Calculated properties

[DFT-HSE06] Fr5Br4I in Immm, (100) slab, 10.5 Å slab: calculated band-gap energy = 4.2 eV